Compound, Symmetry, Case, Functional, Work function [eV]
MgPd2Sb, Fm-3m, "(110) surface, 4.6 Å film", WC, 4.22